Calculated properties

We ran r²SCAN on Hf2MoZn2(100) (Cmmm) (3.6 Å film) and found that its nearest-neighbor distance averaged over all atoms is 2.612 angstrom, its film thickness (nucleus to nucleus) is 2.152 angstrom and its minimum distance between any two atoms is 2.559 angstrom. We ran r²SCAN on hafnium on the lutetium site (Hf_Lu) in LuCuO2 (R-3m) (1 in 7) and found that its lattice constant a is 3.410 angstrom, its lattice parameter c is 17.10 angstrom, its mean dopant-site bond length (CN = 6) is 2.110 angstrom and its relative change in mean atomic volume is -0.809 %. We ran WC on Ni2AuCu (P4mm) (remark: doubtful: it includes the strain energy of another functional's geometry) and found that its formation energy from the elements is 0.09 eV/atom. We ran rev-vdW-DF2 on a nanosheet of LuScS2Br2 (Pmm2) (2 layers) (remark: doubtful) and found that its IP is 6.86 eV. When BaPtAl2(001) (Cmcm) (3.7 Å film) is calculated with rMS-RPBEl (remark: doubtful: it includes the strain energy of another functional's geometry), the γ_surf is 0.99 J/m2. We ran HSE on TiPt3(100) (I4/mmm) (7.8 Å film) and found that its density of states N(E) averaged over approximately E_F ± 0.2 eV is 0.464 states/eV per atom. We ran r²SCAN on a (001) film of YIr4Ga6 (about 9 Å thick (on the ordered crystal's own axes), with Cd for the outermost Ga) and found that its density of states N(E) averaged over approximately E_F ± 0.2 eV is 0.616 states/eV per atom. When the (0001) surface of CaO (P63/mmc) (9.5 Å film) is calculated with HISS, the electron affinity χ is 0.90 eV. Measurements on CaO (Fm-3m) find an electron affinity of 0.8 eV (approximate). We ran r²SCAN on neutral titanium on the aluminum site (Ti_Al) in TiMo5PtAl (Pmm2) (32-atom cell) and found that its density of states N(E) averaged over approximately E_F ± 0.4 eV is 0.865 states/eV per atom. When YPt5Al2 (I4/mmm) is calculated with GGA-PBEsol, the c33 is 266.1 GPa, the c44 is 94.16 GPa, the Hill-averaged Poisson ratio is 0.325, the isotropic aggregate V_P is 4.480 km/s, the isotropic aggregate V_S is 2.280 km/s and the Debye temperature derived from elastic moduli is 305.0 K. When a neutral nitrogen vacancy (V_N) (site 3 of 3) in Ga2Al2N3P (R3m) (32-atom cell, from the pure elements) is calculated with HSE (remark: doubtful: it includes the strain energy of another functional's geometry), the formation energy E_f is 4.21 eV. We ran LDA on YU3Bi4 (Pm-3m) and found that its Hill-averaged Poisson ratio is 0.327. We ran HSE12s on a sheet of Ga2Se5 (C2/m) (2 layers) and found that its IP is 5.95 eV. When CsClF6 (R-3m) is calculated with PET-MAD-S 1.6 (machine-learned potential), the incompressibility is 13 GPa. When SrCuTaS4 (P21/m) is calculated with HSE, the formation energy from the elements is -1.24 eV/atom. When the (110) surface of Ag2In3Sn2 (C2/m) (8.4 Å film) is calculated with r²SCAN, the theoretical band gap is 0.00 eV.